Pt2Ga3 intermetallic, film, in (0001) orientation,, about 10 Å thick, with Al for the outermost Ga / DFT (PBEsol) / D(E) averaged from about 0.2 eV below to about 0.2 eV above E_F: 0.189 states/eV per atom